Simulation summary

Q: What does r2SCAN give for trigonal O9 Sr3 Ta2 Zn1 [P3̄m1]?
A: The mean atomic volume is 13.0 Å³ per atom.

Task: estimate the r2SCAN result for cubic Ga1 Ni2 O4 [Fd3̄m].
Answer: mean atomic volume 9.8 Å³ per atom

Q: What does HSE06 with spin-orbit coupling give for Tl2HgSe2 [Pbam]?
A: The signed inversion gap at the HSE06 level (positive if normal, negative if inverted) is 1.40 eV, the energy gap E_g from HSE06 with spin-orbit interaction is 0.82 eV and the HSE06 topological band gap is 0.00 eV.

Q: What does r2SCAN give for monoclinic Rh1 S1 Sn1 [P2₁/c]?
A: The lattice thermal conductivity along the a axis at room temperature from the Boltzmann transport equation with r2SCAN is 14.53 W/(m K), the κ_ph(300 K) parallel to b from the Peierls–Boltzmann equation at the r²SCAN level is 13.67 W/(m K), the κ_L,c(300 K) from DFT (r2SCAN) + phonon BTE is 14.46 W/(m K), the mean free path above which phonons carry half of the heat at room temperature (Boltzmann transport, r²SCAN) is 127.3 nm, the Tr(κ_L)/3 of the isotopically pure material at room temperature (BTE, r2SCAN functional) is 14.46 W/(m K) and the fractional four-phonon contribution to the inverse lifetime of heat-carrying phonons at room temperature from Boltzmann transport theory at the r2SCAN level is 2.5 %.

Task: estimate the r2SCAN+U result for rhombohedral Fe1 O13 Te6 [R3̄].
Answer: net spin moment 0.00 Bohr magnetons per atom

Q: What does Meep, on r2SCAN give for trigonal Al4 C4 Hf1 [P3̄m1] (gap: HSE06)?
A: The two-pitch best-focus delta of the mask is 5.7 nm and the photomask dense-line image contrast is 98.1 %.

Q: What does r2SCAN+rVV10 give for monoclinic Cl5 Hg2 K1 [P2₁/m]?
A: The net spin moment is 0.00 Bohr magnetons per atom.

Task: estimate the r2SCAN result for Y4Pd3Al16 [P4/mmm].
Answer: second-largest principal plasma energy ħω_p as a fraction of the largest 1, flat-surface absorptance averaged over the solar spectrum 42 %, T_vis (daylight, 10 nm thick film) 16 %, plasmonic FOM (−Re ε/Im ε) at 633 nm 0.00, R(633 nm) 57 % and ΔR between polarizations at 633 nm 2 points

Task: estimate the r2SCAN result for MgAg2Au3 [Cmmm].
Answer: shear modulus 29 GPa and Young's modulus of elasticity 79 GPa

Task: estimate the r2SCAN result for tetragonal N1 Ta2 Zr1 [P4/nmm].
Answer: mean atomic volume 15.4 Å³ per atom

Task: estimate the r2SCAN+rVV10 result for the trigonal Ba1 Ca2 Sb2 (101̄2) surface [P3̄m1].
Answer: γ_surf 0.63 J/m^2

Task: estimate the full matrix elements in PBEsol, on HSE06's bands result for tetragonal Ag1 Al3 P2 Te2 [P4̄m2].
Answer: hole mobility calculated with full matrix elements 41 cm²/(V s)